First-principles data

[GLLB-SC] Mg2HgZnS4 in I-42m: electron band mass = 0.24 m₀
[DFT (PBEsol)] Ta₅W₂ in R-3m, rhombohedral: calculated bandgap = 0.00 eV